r2SCAN predicts that a vacant Si site near the SiO2/4H-SiC interface, SiO2 on both polar faces (6.4 Å into the 4H-SiC from interface 2, the C face, (000-1), of 4H-SiC against SiO2, at a site bonded to 4 C) (remark: one site in one model; the same calculation in HSE06 missed its lab check) has an ε(-1/-2) − E_VBM, 4H-SiC of 2.00 eV and an ε(-2/-3) − E_VBM, 4H-SiC of 2.35 eV.